- NiFe in #166, (10-10) surface, film 5.0 angstroms in thickness: LDA magnetic moment 1.7 Bohr magnetons per atom